Simulation summary

the gas-phase dissociative ionization e⁻ + B(CF3)2 → B(CF3)⁺ + CF3 + 2 e⁻; ωB97M-V//ωB97X-D3(BJ) (remark: not checked against measurements); thermodynamic energy threshold E_thr at 0 K 13.40 eV
amorphous In-Ga-Zn oxide (In:Ga:Zn = 2:1:3), O atom (neighbours Zn at 2.02 Å (which has 4 O), In at 2.11 Å (4 O), In at 2.24 Å (6 O), In at 2.30 Å (6 O); 5.44 Å from the defect) at an O vacancy (charge +1; the missing O was bonded to 2 In, 1 Ga and 1 Zn; nearest metals In at 2.4 Å, In at 2.4 Å, Zn at 2.5 Å, Ga at 2.7 Å and Ga at 3.2 Å); HSE06 on r²SCAN geometries (remark: a learned potential made the glass; it may ionize in a larger cell; this form is never the stable one in HSE06); s-like net spin within the atom's PAW radius 0.008 electrons; n_p↑ − n_p↓ within the atomic PAW sphere 0.064 electrons
SiO2(101) (α-cristobalite, single SiOH: 4.9 nm⁻²), O atom (in C4H10AlO4; bonded to 2 O) of the adsorbed product of the step O-AlMe(OiPr)* + O3 → O-AlMe(OCMe2-OOOH)* (earlier: AlMe2(OiPr) monomer binds at O-H and loses Me as CH4), θ = 0.61 nm⁻²; r²SCAN on r²SCAN+rVV10 geometries (remark: the product may have lower forms; less sure, as electrons probably drifted into a level that the hole pulls down); final-state partial charge on O from Bader analysis, including the charge of the core hole 0.02 e; gain in QTAIM electron population of the adsorbate due to the core hole (exaggerates the charge transfer) 0.08
oxygen vacancy near the Al2O3/GaN(0001) interface, GaN(000-1)/a-Al2O3, N face, interface 2, 1.7 Å into a-Al2O3, site coordinated by 3 Al, Fermi energy at the GaN valence-band edge, vs. O2 molecules; HISS (remark: one site in one model; not checked against measurements); formation energy of the defect with charge q = +1 4.17 eV
Al/Ru-terminated RuAl(110) with one Ru atom in the outermost plane replaced by As; rev-vdW-DF2 (remark: this method missed its lab check on pure metals); substitution energy E_sub with AsH3 gas minus 3/2 H2 as the As reservoir and solid Ru as the Ru reservoir -1.71 eV; solute segregation energy (zero at the corresponding site 4.2 Å deep, negative where this site is more stable) -2.15 eV
gas-phase dissociation GaF3(NHMe2)⁺ (in loosely held pieces) → GaF2(NHMe2) + F⁺; ωB97M-V//ωB97X-D3(BJ) (remark: not checked against measurements); dissociation energy at 0 K 13.52 eV
bare α-Al2O3(0001), surface Al atom (bonded to 6 O; 0.7 Å below the adsorbate-free surface's top heavy atom) beside reacted HCOOH (split into CHO2 (on Al) and H (on O)), coverage 0.73 per nm²; r²SCAN ΔSCF on r²SCAN+rVV10 geometries (remark: its calibration, in a metal, may not carry over; other products may be lower); E_B(Al 2p3/2) (adsorbate-free surface E_vac = 0, calibrated to one experimental line) 78.75 eV
gas-phase dissociative electron attachment e⁻ + InMe2Ph → InMe2⁻ + Ph; r²SCAN-D4//ωB97X-D3(BJ) (remark: not checked against measurements); thermodynamic energy threshold E_thr at 0 K 1.70 eV
β-Si3N4(0001) with 6.0 NH2 and 6.0 NH per nm², band of the twist of CH2 bonded to C and Si (mixed with the rock of CH3 bonded to C; the higher in wavenumber of 2 such; one mode per cell) at the reacting site after the step N-H* + Si(nPr)Cl3 → N-Si(nPr)Cl2* + HCl, 1.5 nm² cell; rev-vdW-DF2 (remark: such values missed their lab check in r2SCAN+rVV10; the product may have lower forms); harmonic wavenumber 1193 cm⁻¹
rutile TiO2 with 1 Mg for Ti and 1 O vacancy in 8 formula units, lowest arrangement found, (110) film at 0% biaxial strain, space group Cm, the ideal rutile cell's axes a ≤ b; PBEsol (remark: not checked against measurements; for one orientation of the dopants); lattice parameter a 4.610 Å; b 4.610 Å; unit-cell dimension c 2.974 Å; volume per f.u. 31.59 Å3; maximum angular distortion of the unit cell from 90° 1.6 deg
dissociation of adsorbed SiH3CH3 to adsorbed SiH2CH3 and H on Sc/Si-terminated ScSi(010) (unit cell with c < a < b); optB88-vdW//rev-vdW-DF2 (remark: not checked against measurements; the program warned about an electronic state); surface reaction energy ΔE, each adsorbate in its own cell -0.23 eV
diffusion of H along the (11-22)[1-100] symmetric tilt GB in hcp Ru; r2SCAN (remark: this method missed its lab check); segregation energy relative to the most stable site in bulk Ru (negative = favourable) -0.10 eV
gas-phase dissociative electron attachment e⁻ + SnMe(NMe2) → Sn(NMe2)⁻ + CH3; CCSD(T)//ωB97X-D3(BJ) (remark: not checked against measurements); thermodynamic energy threshold E_thr at 0 K 1.79 eV
a Si dangling bond (backed by two N and one O) near the interface of Si4O5N2 on Si(001), 1.9 Å into the amorphous Si4O5N2 from interface 1, total charge 0, reaction: Si• + H2O → Si-OH + H; HISS (remark: one path at one site in one model; an end point may not be fully relaxed; not checked against measurements); energy of the reaction-path end point relative to the neutral dangling bond and H2O at infinite separation -0.42 eV
free-standing (110)-cut slab of CaF₂-type CeO2 (Fm-3m) containing 8 cation planes, H2O coverage of 2 per 42 Å² on each side; r²SCAN+rVV10 (remark: not checked against measurements); mean cation–H2O bond distance for 1-fold coordinated H2O at the surface 2.55 Å; mean Bader charge of surface μ_1-H2O -0.01 e
wurtzite zinc monoxide (#186), C-on-O substitution (C_O), charge -1, spin 1/2, about C1 symmetry, nucleus: O with 4 Zn at 1.95 to 2.03 Å, 3.22 Å from the atom with the most spin; HSE06; ¹⁷O principal hyperfine coupling constant (smallest in magnitude) -11.7 MHz; ¹⁷O principal hyperfine coupling constant (middle by magnitude) -11.8 MHz; oxygen-17 hyperfine interaction tensor eigenvalue farthest from zero -24.7 MHz; core-polarisation term of the isotropic ¹⁷O HFCC 3.32 MHz
B-Ta2O5 (C2/c), interstitial As; r2SCAN; d_NN(As–O) at q = +5 1.79 Å; d_NN(As–O) at q = +3 1.90 Å; d_NN(As–O) at q = -1 2.02 Å
B2 nickel monoaluminide, Be-on-Ni substitution (Be_Ni); PBEsol (remark: not checked against measurements); one third of the trace of the isotropic elastic dipole tensor, Tr(P)/3 (positive if the defect expands the lattice) -0.1 eV
the aqueous cleavage of the Mo-O bond of MoO2(OH)-OMoO2OH (a cluster model of MoO3) by H2PO4⁻, 3 further explicit waters, etchant at 1 mol/L, a path on which the metal first binds the new group; ωB97M-V/C-PCM//B3LYP-D4 (remark: this method missed its lab check; the vibrations don't confirm a saddle; the metal has fewer neighbors than in many solids, so may react far more easily than its film; the metal may hold too few waters; ωB97M-V's barriers on metals are below measured ones; forms with a further bridge, which can be much lower, were left out); free energy of activation ΔG_act (25 °C, max. rise from reactants or any prior minimum) 39.9 kJ/mol; base-10 logarithm of the per-bond Eyring rate in s⁻¹ at 25 °C and an etchant concentration of 1 mol L⁻¹ 5.8
SiClF3* on Si-terminated t-WSi2(112); r²SCAN+rVV10//rev-vdW-DF2 (remark: the same calculation in rev-vdW-DF2 missed its lab check); E_ad (negative = bound) -0.31 eV; E_f (vs. HF(g), SiH4(g), HCl(g), H2(g)) -5.29 eV
one N atom replacing one O atom in amorphous In-Ga oxide (In:Ga atomic ratio 3:1), O site, originally CN = 4 with r(Ga–O) = 1.84, 1.98 Å and r(In–O) = 2.24, 2.43 Å; HSE06 (relaxed in HSE06) (remark: a learned potential made the glass; not checked against measurements, and a related check on crystals missed; one site in one model); effective correlation energy U_eff -0.56 eV
clean Mo(110), reaction SiH2(NEt2)2 → C8H21N2Si* + H* (by C-H scission; SiH2(NEt2)2 = bis(diethylamino)silane), simulation cell cross-section 1.12 nm²; r²SCAN+rVV10 (remark: this method missed its lab check on barriers); ΔE_TS (vs. separated reactants) -2.95 eV
tetragonal perovskite lead(II) titanate, Y-on-Ti substitution (Y_Ti), Δμ_i = 0 for all elements, relative to the elemental phases; r²SCAN with HSE06 band edges (remark: not checked against measurements); energy of defect formation with the Fermi level at the gap centre 0.31 eV; stable charge state q at midgap E_F -1 e
gas-phase reaction Ge(iPr)4 → GeH(iPr)3 + propene; transition-state theory on ωB97M-V//PBE0-D3(BJ) (remark: not checked against measurements); log10 of the high-pressure-limit rate constant in s⁻¹ at 200 °C -28.2; log10 of the high-pressure-limit rate constant in s⁻¹ at 300 °C -20.7; log10 of the high-pressure-limit rate constant in s⁻¹ at 400 °C -15.5